First-principles data

Na2Ti3O7 in P2_1/m
functional: BLYP
remark: the highest polar mode's
ω_TO(Γ): 857 cm⁻¹